Calculated properties

Task: estimate the transition-state theory on r²SCAN+rVV10 result for the reaction O-H* + Ru(EtCp)2 → O-Ru(EtCp)* + EtCpH (Ru(EtCp)2 = bis(ethylcyclopentadienyl)ruthenium) at a full inhibitor layer of 3-hexyne (bound by hexyne + H* → C6H11*; 2.5 per nm²), less one molecule per cell, on amorphous HfO2 with 6.7 OH per nm² (1.19 nm² cell, gas at 10 Pa) (remark: not checked against measurements; from a constrained structure, not a true saddle; one patch of a glass that a learned potential made; with estimated vibrations).
Answer: log10 of the reactive uptake coefficient at 250 °C -19.9

Task: estimate the transition-state theory on rev-vdW-DF2//r²SCAN+rVV10 result for the reaction HfCp2Cl2 → Hf(C5H5)2Cl* + Cl* (HfCp2Cl2 = dichlorobis(cyclopentadienyl)hafnium) on W(110) (clean surface) (lateral cell area 1.13 nm², under 10 Pa of gas) (remark: this method missed its lab check on sticking probabilities; an upper limit; no saddle was found).
Answer: log10 of the reactive uptake coefficient at 250 °C 0.0

Q: What does transition-state theory with Eckart tunneling on ωB97M-V//ωB97X-D3(BJ) give for the gas-phase oxidative addition CuCl + HI → CuHClI (remark: this method missed its lab check on rates; needs a change of spin, so may be far slower; may be far slower at low pressure; a path in another spin may be far faster)?
A: The log10 of the per-collision reaction probability at 100 °C for the triplet pathway in the high-pressure limit is -34.8, the log10 of the per-collision reaction probability at 200 °C for the triplet pathway in the high-pressure limit is -27.8, the log10 of the per-collision reaction probability at 300 °C for the triplet pathway in the high-pressure limit is -23.2 and the log10 of the per-collision reaction probability at 400 °C for the triplet pathway in the high-pressure limit is -20.0.

Task: estimate the transition-state theory with Eckart tunneling on ωB97M-V//ωB97X-D3(BJ) result for the gas-phase oxygen transfer Ir(acac)(CO) + N2O → IrO(acac)(CO) + N2 (acac: acetylacetonate) (remark: this method missed its lab check on rates; needs a change of spin, so may be far slower; strong spin-orbit coupling is left out).
Answer: log10 per-collision reaction probability (singlet PES, HPL, 100 °C) -6.9, log10 per-collision reaction probability (singlet PES, HPL, 200 °C) -6.4, log10 per-collision reaction probability (singlet PES, HPL, 300 °C) -6.1 and log10 per-collision reaction probability (singlet PES, HPL, 400 °C) -5.9

Task: estimate the transition-state theory with Eckart tunneling on ωB97M-V//ωB97X-D3(BJ) result for the gas-phase reaction WF6 + SiH3OH → W(OSiH3)F5 + HF (second reactant: a molecular model of a lone silanol, in its smallest model; surface modeled: silica) (remark: not checked against measurements).
Answer: log10(k∞/k_coll) at 100 °C -13.2, log10(k∞/k_coll) at 200 °C -11.6, log10(k∞/k_coll) at 300 °C -10.5 and log10(k∞/k_coll) at 400 °C -9.7

Task: estimate the transition-state theory with Eckart tunneling on ωB97M-V//ωB97X-D3(BJ) result for gas-phase abstraction from GeH4 by CH3 to form GeH3 and CH4.
Answer: log10(k∞/k_coll) at 100 °C -5.0, log10(k∞/k_coll) at 200 °C -4.4, log10(k∞/k_coll) at 300 °C -3.9 and log10(k∞/k_coll) at 400 °C -3.6

Task: estimate the transition-state theory with Eckart tunneling on ωB97M-V//ωB97X-D3(BJ) (ωB97X-V for some structures) result for the gas-phase reaction MoOF4 + SiF(OH)(OSiH3)2 → MoO(OSiF(OSiH3)2)F3 + HF (second reactant: a molecular model of a silanol beside a fluoride; surface modeled: silica) (remark: not checked against measurements).
Answer: log10(k∞/k_coll) at 100 °C -8.7, log10(k∞/k_coll) at 200 °C -8.4, log10(k∞/k_coll) at 300 °C -8.1 and log10(k∞/k_coll) at 400 °C -7.9

Task: estimate the transition-state theory with Eckart tunneling on ωB97M-V//ωB97X-D3(BJ) result for the formation of IrH(Me-amd)(SiH3)(CO)2 from Ir(Me-amd)(CO)2 and SiH4 by gas-phase oxidative addition (Me-amd: N,N'-dimethylacetamidinate) (remark: this method missed its lab check on rates; may be far slower at low pressure).
Answer: log10(k∞/k_coll) at 100 °C -11.1, log10(k∞/k_coll) at 200 °C -9.7, log10(k∞/k_coll) at 300 °C -8.8 and log10(k∞/k_coll) at 400 °C -8.2

Task: estimate the transition-state theory with Eckart tunneling on ωB97M-V//ωB97X-D3(BJ) result for the homogeneous gas-phase silylation step InCl3 + SiH2Cl2 → In(SiHCl2)Cl2 + HCl (remark: not checked against measurements).
Answer: log10(k∞/k_coll) at 100 °C -26.7, log10(k∞/k_coll) at 200 °C -22.2, log10(k∞/k_coll) at 300 °C -19.2 and log10(k∞/k_coll) at 400 °C -17.0

Q: What does transition-state theory with Eckart tunneling on ωB97M-V//ωB97X-D3(BJ) give for the gas-phase silylation SiHCl3 + Si2H6 → SiH3SiHCl2 + SiH3Cl (remark: not checked against measurements)?
A: The log10(k∞/k_coll) at 100 °C is -39.5, the log10(k∞/k_coll) at 200 °C is -32.3, the log10(k∞/k_coll) at 300 °C is -27.5 and the log10(k∞/k_coll) at 400 °C is -24.2.

Task: estimate the transition-state theory with Eckart tunneling on ωB97M-V//ωB97X-D3(BJ) result for the conversion of CuCl(g) and CH3(g) into Cu(g) and CH3Cl(g) via abstraction (remark: not checked against measurements; the pair may be trapped as a complex).
Answer: log10(k∞/k_coll) at 100 °C -11.8, log10(k∞/k_coll) at 200 °C -10.1, log10(k∞/k_coll) at 300 °C -9.0 and log10(k∞/k_coll) at 400 °C -8.2

Q: What does transition-state theory with Eckart tunneling on ωB97M-V//ωB97X-D3(BJ) give for the gas-phase ligand exchange NiCp2 + AlH3 → NiHCp + AlH2Cp (remark: not checked against measurements; in ωB97M-V at 300 °C it's limited by the products' separation, so only an upper bound; overstated, as the saddle lies below the reactants)?
A: The log10(k∞/k_coll) at 100 °C is -8.8, the log10(k∞/k_coll) at 200 °C is -6.4, the log10(k∞/k_coll) at 300 °C is -4.8 and the log10(k∞/k_coll) at 400 °C is -4.1.

Q: What does transition-state theory with Eckart tunneling on ωB97M-V//ωB97X-D3(BJ) give for the gas-phase reaction Ru(dmbd)(CO)2 + Si(NH2)(OSiH3)3 → RuH(NHSi(OSiH3)3)(dmbd)(CO)2 (second reactant: a molecular model of an amino group on oxide; surface modeled: silicon oxynitride; dmbd: 2,3-dimethylbutadiene) (remark: not checked against measurements)?
A: The log10(k∞/k_coll) at 100 °C is -15.5, the log10(k∞/k_coll) at 200 °C is -14.1, the log10(k∞/k_coll) at 300 °C is -13.1 and the log10(k∞/k_coll) at 400 °C is -12.4.

Q: What does transition-state theory with Eckart tunneling on ωB97M-V//ωB97X-D3(BJ) give for the gas-phase addition Mo((CH3)3CN)2(N(CH3)2)2 + NH3 → Mo((CH3)3CNH)((CH3)3CN)(N(CH3)2)2(NH2) (remark: not checked against measurements; may be far slower at low pressure)?
A: The log10(k∞/k_coll) at 100 °C is -20.2, the log10(k∞/k_coll) at 200 °C is -17.2, the log10(k∞/k_coll) at 300 °C is -15.2 and the log10(k∞/k_coll) at 400 °C is -13.7.

Q: What does transition-state theory with Eckart tunneling on ωB97M-V//ωB97X-D3(BJ) give for the gas-phase ligand exchange Rh(C2H4)2Cp + AlCl3 → Rh(C2H4)2Cl + AlCpCl2 (remark: not checked against measurements; in ωB97M-V at 300 °C it's limited by the products' separation, so only an upper bound; a lower saddle may exist)?
A: The log10(k∞/k_coll) at 100 °C is -18.7, the log10(k∞/k_coll) at 200 °C is -14.5, the log10(k∞/k_coll) at 300 °C is -11.7 and the log10(k∞/k_coll) at 400 °C is -9.8.

Q: What does transition-state theory on r²SCAN+rVV10 give for the reaction O-H* + Hf(NMe2)4 → O-Hf(NMe2)3* + HNMe2 (Hf(NMe2)4 = tetrakis(dimethylamido)hafnium) at a full inhibitor layer of trimethoxy(propyl)silane (bound by Si(nPr)(OMe)3 + H* → SiC5H13O2* + CH4O; 1.8 per nm²), less one molecule per cell, on TiN(111), with a full layer of O in the places of the next N, and H on one O in three (1.62 nm² cell, gas at 10 Pa) (remark: not checked against measurements; an upper limit; with estimated vibrations)?
A: The log10 of the reactive uptake coefficient at 250 °C is 0.0.

Task: estimate the transition-state theory on rev-vdW-DF2//r²SCAN+rVV10 result for the reaction O-H* + HfCp(NMe2)3 → O-Hf(C5H5)(NMe2)2* + HNMe2 (HfCp(NMe2)3 = (cyclopentadienyl)tris(dimethylamido)hafnium) on amorphous MoO3 with an OH density of 4.1 nm⁻², as a model of native Mo oxide (lateral cell area 1.46 nm², under 10 Pa of gas) (remark: this method missed its lab check on sticking probabilities; an upper limit; no saddle was found; one patch of a glass that a learned potential made).
Answer: log10 of the reactive uptake coefficient at 250 °C 0.0

Q: What does transition-state theory with Eckart tunneling on ωB97M-V//ωB97X-D3(BJ) give for the gas-phase reaction Hf(CH3)2Cp2 + Si(OH)(OSiH3)3 → Hf(OSi(OSiH3)3)(CH3)Cp2 + CH4 (second reactant: a molecular model of a lone silanol; surface modeled: silica) (remark: not checked against measurements; overstated, as the saddle lies below the reactants)?
A: The log10(k∞/k_coll) at 100 °C is -9.3, the log10(k∞/k_coll) at 200 °C is -9.2, the log10(k∞/k_coll) at 300 °C is -9.1 and the log10(k∞/k_coll) at 400 °C is -9.1.

Task: estimate the transition-state theory with Eckart tunneling on ωB97M-V//ωB97X-D3(BJ) result for the gas-phase abstraction Rh(C2H4)2(acac) + H → Rh(CH3C(O)CHC(CH2)O)(C2H4)2 + H2 (acac: acetylacetonate) (remark: not checked against measurements).
Answer: log10(k∞/k_coll) at 100 °C -5.9, log10(k∞/k_coll) at 200 °C -5.1, log10(k∞/k_coll) at 300 °C -4.6 and log10(k∞/k_coll) at 400 °C -4.2

Task: estimate the transition-state theory with Eckart tunneling on ωB97M-V//ωB97X-D3(BJ) result for the gas-phase reaction Si(CH3)3(NHSi(CH3)3) + SiH3OH → Si(CH3)3(OSiH3) + Si(CH3)3(NH2) (second reactant: a molecular model of a lone silanol, in its smallest model; surface modeled: silica) (remark: not checked against measurements).
Answer: log10(k∞/k_coll) at 100 °C -17.0, log10(k∞/k_coll) at 200 °C -14.8, log10(k∞/k_coll) at 300 °C -13.3 and log10(k∞/k_coll) at 400 °C -12.3

Q: What does transition-state theory with Eckart tunneling on ωB97M-V//ωB97X-D3(BJ) give for the gas-phase formation of WO2(NH2NH)Cl and HCl from WO2Cl2 and N2H4 by protonolysis (remark: this method missed its lab check on rates)?
A: The log10(k∞/k_coll) at 100 °C is -7.3, the log10(k∞/k_coll) at 200 °C is -6.9, the log10(k∞/k_coll) at 300 °C is -6.6 and the log10(k∞/k_coll) at 400 °C is -6.4.

Task: estimate the transition-state theory with Eckart tunneling on ωB97M-V//ωB97X-D3(BJ) result for the vapor-phase oxidative addition of NH3 at the metal center of Ru(dmbd)(CO)2 leading to RuH(dmbd)(NH2)(CO)2 (dmbd: 2,3-dimethylbutadiene) (remark: this method missed its lab check on rates; may be far slower at low pressure).
Answer: log10(k∞/k_coll) at 100 °C -16.1, log10(k∞/k_coll) at 200 °C -13.8, log10(k∞/k_coll) at 300 °C -12.2 and log10(k∞/k_coll) at 400 °C -11.0

Task: estimate the transition-state theory with Eckart tunneling on ωB97M-V//ωB97X-D3(BJ) result for the gas-phase protolysis WCl5 + (CH3)3CNH2 → W((CH3)3CNH)Cl4 + HCl (remark: this method missed its lab check on rates; strong spin-orbit coupling is left out).
Answer: log10(k∞/k_coll) at 100 °C -7.6, log10(k∞/k_coll) at 200 °C -7.3, log10(k∞/k_coll) at 300 °C -7.0 and log10(k∞/k_coll) at 400 °C -6.8

Task: estimate the transition-state theory with Eckart tunneling on ωB97M-V//ωB97X-D3(BJ) result for the gas-phase reaction Si(CH3)2(N(CH3)2)2 + Si(OCH3)(OSiH3)3 → Si(CH3)2(OCH3)(N(CH3)2) + Si(OSiH3)3(N(CH3)2) (second reactant: a molecular model of a methoxy group; surface modeled: silica) (remark: not checked against measurements; part of the path wasn't followed, so the barrier may be higher).
Answer: log10(k∞/k_coll) at 100 °C -20.6, log10(k∞/k_coll) at 200 °C -18.4, log10(k∞/k_coll) at 300 °C -16.9 and log10(k∞/k_coll) at 400 °C -15.8